Calculated properties

compound, functional, remark, standard deviation among sites of the thermodynamic charge transition level (+1/-1) [eV], "spread (1σ) of the +1/-1 defect transition level over sites, once any downhill hop has occurred in each charge state [eV]"
an O vacancy holding one H in amorphous Sn-Zn oxide (Sn:Zn = 1:1), DFT-HSE06, "a learned potential made the glass; not checked against measurements; the RPA puts such levels lower in energy; some of its traps are shallow in r2SCAN, and may ionise in a larger cell", 0.36, 0.23